DFT results

The neutral indium self-interstitial in monoclinic ordered In$_{0.5}$Al$_{0.5}$As$_{0.375}$Sb$_{0.625}$ [Cm] (32-site supercell) was studied in HSE06, where its theoretical widest gap in the density of states around E$_{F}$ equals 0.385 eV and its theoretical electronic gap between occupied and empty levels equals 0.000 eV.
A tin atom occupying a thallium lattice site in monoclinic HCuTlSeO$_{5}$ [P2$_{1}$/m] (substitution level 1/4) was studied in HISS (remark: not the ground state), where its theoretical widest gap in the density of states around E$_{F}$ equals 2.856 eV, its theoretical electronic gap between occupied and empty levels equals 0.382 eV, its total magnetic moment per cell equals 3 μB and its largest on-site spin moment equals 0.813 μB.
A neutral missing lanthanum atom in triclinic SrLa$_{2}$P$_{2}$N$_{6}$ [P$\bar{1}$] (33-site supercell) was studied in r2SCAN, where its mean outward displacement of first-shell atoms from the defect site equals 0.454 Å and its maximum host-atom displacement equals 1.256 Å.
Within SevenNet-0 (machine-learned potential), Nb substituting for Ta in Ta2V2C3 [P-1] (1 in 10) is found to have a substitutional energy of 0.17 eV.
A neutral gallium antisite on the manganese site in orthorhombic intermetallic MnCo$_{4}$Ga$_{3}$ [Pmmm] (32-site supercell) was studied in PBEsol, where its average DOS within approximately ±0.4 eV of the Fermi level equals 0.591 states/eV per atom, its spin polarisation near the Fermi level equals 26.77 %, its total magnetic moment per cell equals 14.03 μB and its largest on-site spin moment equals 2.979 μB.
Within PBEsol, orthorhombic ordered Ge$_{2.5}$Si$_{1.5}$C [Imm2] is found to have a formation energy of 0.37 eV atom⁻¹.
monoclinic ordered HfZr$_{0.5}$Ti$_{0.5}$O [C2/m] was studied in HSE06, where its average DOS within approximately ±0.4 eV of the Fermi level equals 0.219 states/eV per atom.
A zinc atom occupying a copper lattice site (site 2 of 2) in orthorhombic Cu$_{3}$TaSe$_{2}$Te$_{2}$ [Cmm2] (substitution level 1/12) was studied in r2SCAN, where its substitutional energy equals 0.91 eV.
trigonal ordered In$_{0.5}$Al$_{0.5}$As$_{0.5}$Sb$_{0.5}$ [P3m1] was studied in SCAN, where its theoretical bandgap equals 0.00 eV.
Within r2SCAN, rhombohedral intermetallic Pd$_{2}$AuSn$_{4}$ [R$\bar{3}$m] is found to have an a-axis lattice constant of 4.369 Å and a c-axis length of 27.89 Å.
tetragonal SnGeSi$_{5}$C [I$\bar{4}$] was studied in PBEsol, where its atomic volume equals 18.5 A^3/atom.
Zr substituting for Hf (15-fold site) in Hf5Ge3 [P63/mcm] (1 in 20) was studied in PBEsol, where its average DOS within approximately ±0.4 eV of the Fermi level equals 0.499 states/eV per atom.
An antimony atom occupying a copper lattice site in tetragonal intermetallic Pt$_{2}$CuAl [P4/mmm] (substitution level 1/8) was studied in r2SCAN+D3(BJ), where its substitutional energy equals 1.59 eV.
Within PBEsol, the (0 1 0) face of orthorhombic uranium silicide USi [Pnma] (7.0 Å thick film) is found to have a magnetic moment per atom of 0.48 μ_B/atom.
A sheet of HfNbSnS6 [P312] (2 layers) was studied in r2SCAN+rVV10, where its average DOS within approximately ±0.2 eV of the Fermi level equals 0.233 states/eV per atom.
Within HSE06, the (11$\bar{2}$0) face of trigonal uranium bismuth oxide UBi$_{2}$O$_{6}$ [P$\bar{3}$m1] (3.9 Å thick film) is found to have a theoretical direct gap E$_{g}$,dir of 3.856 eV.